Task: estimate the r2SCAN + SOC result for Mn2NiZn (P4mm).
Answer: magnetocrystalline anisotropy constant -0.92 MJ/m³ and anisotropy energy E_ani -0.15 meV per magnetic atom

Q: What does r2SCAN + SOC give for CoMnScB2 (I-4m2)?
A: The magnetocrystalline anisotropy constant is 1.47 MJ/m³ and the anisotropy energy E_ani is 0.24 meV per magnetic atom.

Task: estimate the r2SCAN + SOC result for Ti3Au4In (P4/mmm).
Answer: magnetocrystalline anisotropy constant -1.24 MJ/m³ and anisotropy energy E_ani -0.36 meV per magnetic atom

Q: What does r2SCAN + SOC give for ZrFePt6 (P4/mmm)?
A: The magnetocrystalline anisotropy constant is 0.66 MJ/m³ and the anisotropy energy E_ani is 0.51 meV per magnetic atom.

Task: estimate the r2SCAN + SOC result for Fe2Mn (I4_1/amd).
Answer: magnetocrystalline anisotropy constant -2.42 MJ/m³ and anisotropy energy E_ani -0.19 meV per magnetic atom

Q: What does r2SCAN + SOC give for GaFeMn (Pnma)?
A: The magnetocrystalline anisotropy constant is 0.22 MJ/m³, the anisotropy energy E_ani is 0.027 meV per magnetic atom, the μ₀H_a is 0.33 T, the magnetic hardness parameter κ is 0.31 and the theoretical (BH)_max is 358 kJ/m³.

Q: What does r2SCAN + SOC give for CrKRbO3 (P-1)?
A: The magnetocrystalline anisotropy constant is 0.024 MJ/m³.

Q: What does r2SCAN + SOC give for Ti3FeNi2 (P4/mmm)?
A: The magnetocrystalline anisotropy constant is -0.059 MJ/m³ and the anisotropy energy E_ani is -0.029 meV per magnetic atom.